DFT results

When Be₂GaLiSe₄ in I4̄2m is calculated with PBEsol, the conduction-band effective mass is 0.41 m0.
When CdMg₂S₂Se₄Zn₃ in P1 is calculated with r2SCAN, the conduction-band effective mass is 0.18 m0.
We ran LDA on F₃IMn₂ in Cm (remark: not the ground state; doubtful) and found that its conduction-band effective mass is 4.00 m0.
When CdPb₄Se₄Te in I4/m is calculated with r2SCAN, the conduction-band effective mass is 0.21 m0.
When AsNa₃Se₄ in I4̄3m is calculated with r2SCAN, the conduction-band effective mass is 0.49 m0.
We ran r²SCAN+D4 on Ag₂C₃CuN₃SSe₂ in Cm and found that its conduction-band effective mass is 0.53 m0.
When GePSbZn in Cc is calculated with PBEsol (remark: doubtful), the conduction-band effective mass is 0.04 m0.
We ran vdW-DF3-opt2 on CaMg₅P₄ in P3̄m1 and found that its conduction-band effective mass is 0.44 m0.
We ran LDA on LiNaSe in P4/nmm and found that its conduction-band effective mass is 0.23 m0.
When La8Se11S in Pm is calculated with N12, the conduction-band effective mass is 0.51 m0.
When Cl₄K₂O₂Ru in I4/mmm is calculated with PBEsol (remark: doubtful: two programs disagree under PBEsol), the conduction-band effective mass is 9.26 m0.
When Hf₂S₆Sn in C2/m is calculated with rVV10, the conduction-band effective mass is 0.63 m0.
When CuBiO4 in I-4 is calculated with r2SCAN, the conduction-band effective mass is 0.57 m0.
When Br₄CdCs₂I₂Mg in I4/mmm is calculated with PBEsol, the conduction-band effective mass is 0.19 m0.
We ran HSE06+D3(BJ) on AsBiSTe₂ in P2/m and found that its conduction-band effective mass is 0.09 m0.
When ordered Ga₀.₆₂₅Al₀.₃₇₅Sb in Amm2 is calculated with PBEsol, the conduction-band effective mass is 0.03 m0.
When Au₂CdS₂SeSiTe in Cm is calculated with r2SCAN, the conduction-band effective mass is 0.46 m0.
We ran LDA on K₂MgSiTe₄ in I4̄ and found that its conduction-band effective mass is 0.83 m0.
When InGa4Sb5 in Imm2 is calculated with TASK, the conduction-band effective mass is 0.03 m0.
We ran HISS on BeSTe₃Zn₃ in R3m and found that its conduction-band effective mass is 0.23 m0.
We ran r2SCAN on As₃H₄PRa₄ in R3m and found that its conduction-band effective mass is 0.46 m0.
When Cl₆K₂Si in Fm3̄m is calculated with N12, the conduction-band effective mass is 0.63 m0.
When Ag2AlGaSe2Te2 in C2 is calculated with r2SCAN, the conduction-band effective mass is 0.13 m0.
We ran LDA on Cd₄HgS₆Zn in P3m1 and found that its conduction-band effective mass is 0.10 m0.